We ran DFT-r2SCAN on an O atom (bonded to 2 In and 1 Ga; 3.74 Å from the defect) at an O vacancy holding one H (charge +1; as H on metal; the missing O was bonded to 1 In and 3 Zn; nearest metals Zn at 1.9 Å, Zn at 2.3 Å, In at 2.6 Å, Zn at 2.9 Å and Ga at 3.2 Å) in a-InGaZnO₄ (cooling rate 270 K/ps) (remark: not checked against measurements; a learned potential made the glass; includes a lasting rearrangement of the glass; without the cell's charged background, about 0.2 eV higher per unit of positive charge; with the core hole its sign may differ) and found that its initial-state chemical shift of the O 1s binding energy from its mean in the defect-free film is -0.58 eV and its defect-induced initial-state shift in the O 1s binding energy of the same atom is -0.44 eV.